formula & space group & case & functional & remark & result \\
\hline
ZrSiCSn & #156 & - & PET-MAD-S 1.6 (machine-learned potential) & - & lowest Γ-point phonon frequency excluding acoustic modes (imaginary reported as negative) 47.96 cm^-1 \\
Si$_{3}$GeSn$_{2}$ & #44 & - & GFN1-xTB (tight binding) & - & lowest Γ-point phonon frequency excluding acoustic modes (imaginary reported as negative) 10.11 cm^-1 \\
Ru$_{2}$Ni & #129 & - & MACE-MPA-0 (machine-learned potential) & - & lowest Γ-point phonon frequency excluding acoustic modes (imaginary reported as negative) 97.81 cm^-1 \\
CdFeOS & #160 & - & PET-OMat-S (machine-learned potential) & doubtful: it relaxed to a cell whose proportions differ from the given one's by over 8% & lowest Γ-point phonon frequency excluding acoustic modes (imaginary reported as negative) -130.1 cm^-1 \\
BiTaBr8 & P2/m & - & r²SCAN+D3(BJ)-ATM & - & lowest Γ-point phonon frequency excluding acoustic modes (imaginary reported as negative) -25.36 cm^-1 \\
ordered Mg$_{0.75}$Zn$_{0.25}$S & #65 & - & SevenNet-0 (machine-learned potential) & - & lowest Γ-point phonon frequency excluding acoustic modes (imaginary reported as negative) 73.62 cm^-1 \\
HfSeS & #164 & +1.5% (0001) biaxial strain & r²SCAN+rVV10 & - & lowest Γ-point phonon frequency excluding acoustic modes (imaginary reported as negative) 15.24 cm^-1 \\
Mg2CdZn3O6 & P3m1 & - & MACE-MPA-0 (machine-learned potential) & - & lowest Γ-point phonon frequency excluding acoustic modes (imaginary reported as negative) 59.15 cm^-1 \\
Ti$_{2}$Ta$_{2}$Al$_{5}$Ni & #99 & - & PET-OMat-S (machine-learned potential) & - & lowest Γ-point phonon frequency excluding acoustic modes (imaginary reported as negative) 55.40 cm^-1 \\
PbSrHf2O6 & Fm-3m & on the lattice of PbSrTi2O6 & LDA & - & lowest Γ-point phonon frequency excluding acoustic modes (imaginary reported as negative) -258.0 cm^-1; average electronic part of the relative permittivity 5.612; orientationally averaged refractive index in the long-wavelength limit 2.369; double refraction (n$_{e}$ − n$_{o}$) 0.000 \\
GeSi5 & P3m1 & - & r²SCAN & - & lowest Γ-point phonon frequency excluding acoustic modes (imaginary reported as negative) 90.16 cm^-1 \\
cubic perovskite PbMoO$_{3}$ & - & - & PBEsol+U & - & lowest Γ-point phonon frequency excluding acoustic modes (imaginary reported as negative) 33.41 cm^-1 \\
LiAgCl$_{2}$ & #123 & - & GGA-PBE & - & lowest Γ-point phonon frequency excluding acoustic modes (imaginary reported as negative) -94.37 cm^-1; average electronic part of the relative permittivity 3.950; orientationally averaged refractive index in the long-wavelength limit 1.987; double refraction (n$_{e}$ − n$_{o}$) 0.000 \\
PtAu$_{7}$ & #225 & - & EAM (force field) & - & lowest Γ-point phonon frequency excluding acoustic modes (imaginary reported as negative) 46.36 cm^-1 \\
ZnO & - & under uniaxial strain of +1.6% in the [1$\bar{1}$00] direction & GGA-PBE & - & lowest Γ-point phonon frequency excluding acoustic modes (imaginary reported as negative) 90.53 cm^-1 \\
SbTe4 & P4/mcc & on the lattice of NbTe4 & LDA & - & lowest Γ-point phonon frequency excluding acoustic modes (imaginary reported as negative) -28.62 cm^-1 \\
Rb$_{5}$CuSe$_{3}$ & #189 & - & PET-OMat-S (machine-learned potential) & - & lowest Γ-point phonon frequency excluding acoustic modes (imaginary reported as negative) 24.46 cm^-1 \\
PbGeO$_{2}$ & #129 & - & rev-vdW-DF2 & - & lowest Γ-point phonon frequency excluding acoustic modes (imaginary reported as negative) -112.0 cm^-1 \\
CoCu & Cm & - & SevenNet-l3i5 (machine-learned potential) & - & lowest Γ-point phonon frequency excluding acoustic modes (imaginary reported as negative) 103.2 cm^-1 \\
Hg5Se2Te3 & R3m & +1% biaxial strain in the (001) plane & SevenNet-l3i5 (machine-learned potential) & - & lowest Γ-point phonon frequency excluding acoustic modes (imaginary reported as negative) 15.28 cm^-1 \\
ZrSSe & P3m1 & +2.4% uniaxial strain along [11-20] & PET-OMAD-S+D3(BJ) (machine-learned potential) & - & lowest Γ-point phonon frequency excluding acoustic modes (imaginary reported as negative) 126.6 cm^-1 \\
Li$_{2}$O & #224 & - & rigid-ion Morse (force field) & - & lowest Γ-point phonon frequency excluding acoustic modes (imaginary reported as negative) -61.00 cm^-1 \\
RbAu$_{3}$Se$_{2}$ & #164 & - & GGA-PBEsol & - & lowest Γ-point phonon frequency excluding acoustic modes (imaginary reported as negative) 35.98 cm^-1 \\
TiO$_{2}$-II & #60 & - & rigid-ion Morse (force field) & - & lowest Γ-point phonon frequency excluding acoustic modes (imaginary reported as negative) 222.1 cm^-1 \\